{"compound": "Pb3Bi", "space_group": "Pm-3m", "system": "mu star: 0.09", "method": "Allen and Dynes's formula in PBEsol", "superconducting temperature by Allen and Dynes's formula [K]": 7.7, "experimental value": "Pb0.75Bi0.25 (alloy, amorphous): superconducting temperature 6.9 K (film)"}